- gas-phase ion-pair formation e⁻ + CH2NHMe → MeN=CH2⁺ + H⁻ + e⁻, parent molecule: methylaminomethyl radical: B2GP-PLYP-D3(BJ)//ωB97X-D3(BJ) (remark: not checked against measurements) 0 K thermochemical threshold energy 9.94 eV
- clean W(110), reaction Mo(C6H6)2 → C12H11Mo* + H* (by C-H scission) at a full inhibitor layer of (dimethylamino)trimethylsilane (bound by SiMe3(NMe2) → SiC5H14N* + ½ H2; 2.0 per nm²), 1.48 nm² cell, gas at 10 Pa: transition-state theory on rev-vdW-DF2//r²SCAN+rVV10 (remark: not checked against measurements; no path to this product was searched; the inhibitors move aside, over an unknown barrier; with estimated vibrations) log10 of the rate constant of the reverse reaction in s⁻¹ at 250 °C -13.9
- the gas-phase dissociation CHF2CN⁻ (much stretched) → CF2CN⁻ + H, parent molecule: difluoroacetonitrile: ωB97M-V//ωB97X-D3(BJ) (remark: not checked against measurements; the ion is at best metastable; a dipole-bound anion wouldn't show in this basis) ΔE_diss(0 K) 1.89 eV
- Pca2_1 ZrO2 (011) slab in vacuum (8 cation layers), polar axis c, with 3 × (O added as a peroxide) on each face per 38 Å² cell: r²SCAN+rVV10 (remark: not checked against measurements; includes the effect of the field from its faces' net charge) slab energy in excess of the bulk crystal and free O2 at 0 K, divided by the total area of both surfaces 2.383 J/m2, relative energy (references: bulk monoclinic P21/c and free O2, 0 K) 738.2 meV per cation